formula  space group  system  experiment  method  remark  result
rhombohedral KNbO3  R3m  +1.5% uniaxial strain along [1-100]  unstrained KNbO3 (Amm2): electronic permittivity 4.69, refractive index 2.23  PBEsol  -  wavenumber of the lowest-lying optical phonon at the Brillouin zone centre (negative if imaginary) 145.4 cm-1; average high-frequency dielectric constant 5.495; n_avg (long-wavelength limit, mean over directions) 2.344
trifluorophosphine sulfide  No. 31  under 0.5 GPa  -  LDA  -  V/N 15.7 Å³ per atom
Ag₂CdSnTe₄  No. 121  -  -  TM  -  V/N 33.0 Å³ per atom
K₄IClBr₂  No. 82  -  -  HLE16  -  electron effective mass m* 0.59 m₀
CaCuBiTe₃  No. 11  -  -  PBEsol+D3(BJ)+U  -  calculated bandgap 1.02 eV
Cu₂SiO₃  No. 36  biaxially strained by -0.8% in the (100) plane  -  r2SCAN+D3(BJ)  without LO-TO splitting  top zone-centre optical mode 1173 cm-1
BaMgAsH  No. 156  -  -  HSE06  -  calculated lowest direct bandgap 2.948 eV
Hg₄SSe₂Te  No. 156  -  -  CAM-B3LYP  -  calculated lowest direct bandgap 1.276 eV
CdZn₄S₂Te₃  No. 160  biaxially strained by +0.8% in the (101̄0) plane  -  HSE06  -  V/N 26.7 Å³ per atom
Ca₂MgNP  No. 123  -  -  SCAN+rVV10  -  ΔHf -1.14 eV per atom
TiRu₂IrAl₂  No. 65  -  -  r²SCAN  -  electrical resistivity at 300 K 7.7 μΩ cm
Pb₃SnS₄  No. 166  biaxially strained by +1.2% in the (0001) plane  -  LDA  -  V/N 24.4 Å³ per atom
MgPb₂S₃  No. 71  -  -  PBEsol  -  isotropic shear modulus μ (Hill approximation) 30.48 GPa; Hill Young's modulus EH 78.77 GPa; Hill-averaged Poisson ratio 0.292; polycrystalline longitudinal sound velocity 4.024 km/s; polycrystalline shear wave velocity 2.181 km/s
Ba2LaTaO6  R-3  +2.4% uniaxial strain along [1-100], other dimensions held  -  r2SCAN-L  -  uniaxial stress σ (positive in tension) 4.617 GPa
TiIr₂In  No. 123  -  -  HSE06  -  calculated bandgap 0.00 eV
scandium orthotantalate  No. 88  -  -  PBEsol  -  ΔHf -3.21 eV per atom
Cd4HgS3Te2  R3m  +2.25% shear strain between [11-20] and [1-100]  -  PET-OMat-S (machine-learned potential)  -  wavenumber of the lowest-lying optical phonon at the Brillouin zone centre (negative if imaginary) 19.22 cm-1
In3As2Sb  Pmn21  -  -  PBEsol  -  isotropic shear modulus μ (Hill approximation) 24.12 GPa; Hill Young's modulus EH 62.43 GPa; Hill-averaged Poisson ratio 0.294; calculated Vickers hardness (empirical relation) 3.643 GPa; polycrystalline longitudinal sound velocity 3.828 km/s; polycrystalline shear wave velocity 2.068 km/s
SiGeN₂O  No. 4  -  -  r²SCAN  -  highest phonon frequency at q = 0 for the cell used in the calculation 1011 cm-1; mixing energy relative to Si₂N₂O and Ge₂N₂O in the Cmc21 structure 2.642 meV per atom
Ca₃Ru₂Au  No. 123  -  -  MACE-MPA-0 (machine-learned potential)  -  incompressibility 42 GPa
CaYS₂  No. 166  -  -  rev-vdW-DF2  -  density of electronic states g(E) within roughly 0.2 eV on either side of the Fermi level 0.328 states/eV per atom; mean magnitude of the group velocity on the Fermi surface 6.791 10⁵ m/s
barium silicide  No. 191  -3% equibiaxial strain in (112̄0), other strain components zero  -  PBEsol  doubtful  elastic strain energy 19.49 meV per atom
AgIn₂AsSe₂  No. 119  -  -  PET-OMat-S (machine-learned potential)  -  isotropic shear modulus μ (Hill approximation) 17.33 GPa; Hill Young's modulus EH 46.05 GPa; stiffness matrix element C11 74.31 GPa; stiffness matrix element C12 23.46 GPa; stiffness matrix element C13 37.23 GPa; stiffness matrix element C33 59.36 GPa
TaNi₆In  No. 187  -  -  HSE06  -  calculated bandgap 0.00 eV
SrB₂C₂  No. 140  -  -  PET-OMAD-S (machine-learned potential)  -  isotropic shear modulus μ (Hill approximation) 94.00 GPa; Hill Young's modulus EH 228.3 GPa; stiffness matrix element C11 384.9 GPa; stiffness matrix element C12 178.8 GPa; stiffness matrix element C13 29.02 GPa; stiffness matrix element C33 151.8 GPa
NaLi₂Se₂S₇  No. 44  -  -  PBEsol  doubtful: the cell and its end members may not have kept one structure  mixing energy relative to NaLi₂Se₉ and NaLi₂S₉ in the Imm2 structure 8.378 meV per atom
β-mercury(II) sulfide  -  +0.5% [001] uniaxial strain  -  PBEsol  -  elastic strain energy 0.025 meV per atom; uniaxial stress σ (positive in tension) 0.106 GPa
Cd₅STe₄  No. 44  -  -  MS2  doubtful: it includes the strain energy of another functional's geometry  ΔHf -0.43 eV per atom
dimagnesium silicide  No. 225  +3% equibiaxial strain in (110), other strain components zero  -  r²SCAN  -  elastic strain energy 16.58 meV per atom; mean in-plane stress (negative in compression) 3.897 GPa
LiCaScF6  P-6  -  -  PBEsol  -  ΔHf -3.68 eV per atom
InAl₂P₂Sb  No. 119  -  -  r²SCAN  -  calculated lowest direct bandgap 1.312 eV
SbAs₃O₂S₄  No. 8  -  -  rVV10  -  average As nearest-neighbor distance 2.144 Å; average Sb nearest-neighbor distance 2.032 Å